First-principles data

hexagonal Ru (P6_3/mmc, no. 194), Al-Ti complex formed by replacing two Ru atoms with one Al and one Ti, 96-site supercell, pair separation 5.05 Å, ideal site separation 5.06 Å, 1 common host neighbor / r2SCAN / shortest Ti-Ru interatomic distance 2.62 Å / offset Δr(Ti) from the lattice site 0.02 Å